DFT results

| formula | symmetry | case | theory | mean atomic volume [Å^3/atom] |
|---|---|---|---|---|
| Fe2PdPt | Cmmm | at a pressure of 4 GPa | EAM (force field) | 12.7 |